GGA-PBEsol predicts that RbLi2YCl6 (R-3) (on the lattice of RbLi2BiCl6) has a single-crystal elastic constant C33 of 21.36 GPa, a single-crystal elastic constant C44 of 4.94 GPa, a Hill-averaged Poisson ratio of 0.271, a polycrystalline longitudinal elastic wave velocity v_l of 3.213 km/s, an aggregate shear-wave velocity V_S of 1.801 km/s and a Debye characteristic temperature from elastic data of 193.7 K.
r²SCAN predicts that tetragonal Mo5Ti3 (P4/mmm) has a single-crystal elastic constant C33 of 301.1 GPa, a single-crystal elastic constant C44 of 36.61 GPa, a Hill-averaged Poisson ratio of 0.369, a polycrystalline longitudinal elastic wave velocity v_l of 5.717 km/s, an aggregate shear-wave velocity V_S of 2.606 km/s and a Debye characteristic temperature from elastic data of 349.3 K.
GGA-PBEsol predicts that trigonal Lu6O6S2Se (P-31m) has a single-crystal elastic constant C33 of 222.3 GPa, a single-crystal elastic constant C44 of 85.47 GPa, a Hill-averaged Poisson ratio of 0.269, a polycrystalline longitudinal elastic wave velocity v_l of 4.982 km/s, an aggregate shear-wave velocity V_S of 2.803 km/s and a Debye characteristic temperature from elastic data of 373.1 K.
GGA-PBEsol gives tetragonal AlTa3 (P4/mmm) a single-crystal elastic constant C33 of 304.9 GPa, a single-crystal elastic constant C44 of 88.09 GPa, a Hill-averaged Poisson ratio of 0.319, a polycrystalline longitudinal elastic wave velocity v_l of 4.583 km/s, an aggregate shear-wave velocity V_S of 2.365 km/s and a Debye characteristic temperature from elastic data of 306.2 K.